Computed values

crystal, space group, method, V/N [Å³/atom]
BaMnNi3ZnGaGeAs, No. 129, DFT-r2SCAN, 17